Calculated properties

[PET-OMAD-S (machine-learned potential)] ZrAuGa2 [P4/mmm, tetragonal]: minimum optical phonon frequency ω_min at the Γ point (imaginary modes negative) = 70.41 cm^-1